galena (lead(II) sulfide), (001)-oriented surface, 14.6-Å-thick slab by DFT-LDA => ionization potential 4.4 eV; vs measured: PbS (Fm-3m): ionisation energy = 5 eV (photoemission threshold)
ordered GaSe<sub>0.5</sub>S<sub>0.5</sub> (P6<sub>3</sub>mc, No. 186), two-dimensional crystal, number of layers: 4 by r2SCAN+D3(BJ) (remark: doubtful) => ionization potential 6.1 eV